## Ca$_2$Pt$_3$CuAs$_4$ (space group P$\bar{4}$m2)
DFT (r2SCAN) results
mass per unit volume: 9.02 g cm⁻³

## Sr$_3$Mg$_7$Ag$_2$ (space group R$\bar{3}$m)
DFT (r2SCAN) results
interband part of Im ε(ω) at a photon energy of 3 eV: 4.9
interband part of Im ε(ω) at a photon energy of 5 eV: 2.0

## Ca$_2$TeO$_5$ (space group C2/c)
DFT (r2SCAN) results
effective mass of holes at 3° to the ab-plane normal: 3.2 m0
hole effective mass at 3° from the a axis: 5.1 m0
hole effective mass along the b axis: 15 m0

## FeCu$_4$Zn$_5$ (space group P4/mmm)
DFT (r2SCAN) results
C$_{abs}$/V of a small sphere in water (400–700 nm): 22 μm²/μm³
C$_{abs}$/V of a small sphere in water (700–1350 nm): 2.7 μm²/μm³

## SrGaSbO (space group P6$_3$mc)
GW (G0W0 from r2SCAN) results
calculated smallest valence-to-conduction band separation at the same k-point: 2.30 eV
quasiparticle weight at the valence band maximum: 0.78
Z factor at the conduction band edge: 0.79
calculated band gap including spin-orbit coupling: 1.79 eV
calculated lowest direct energy gap with spin–orbit effects: 2.09 eV

## rhodium tribromide (space group P$\bar{3}$1c)
hybrid DFT (HSE06) results
calculated band-gap energy: 2.59 eV

## Ti2N2S (space group P63/mmc)
DFT (r2SCAN) results
closest Ti–N contact distance: 1.99 Å
closest Ti–S contact distance: 2.67 Å

## Ca$_2$ZnAsN (space group P2$_1$/m)
r2SCAN shifted to the HSE06 gap results
refractive index at 589 nm at 4° to the c axis: 2.94
refractive index (589 nm, nearly ⊥ bc plane): 3.21
real part of the refractive index for E ∥ b at 589 nm: 3.41